compound & symmetry & system & method & S (600 K, doping 1e+18 cm⁻³) [μV/K] & S (600 K, doping 1e+19 cm⁻³) [μV/K] & S (600 K, doping 1e+20 cm⁻³) [μV/K] & S (600 K, doping 1e+21 cm⁻³) [μV/K] \\
\hline
hafnium titanate (HfTiO₄) & I4₁md & electrons as charge carriers & HSE06 + SOC & -837 & -639 & -441 & -244 \\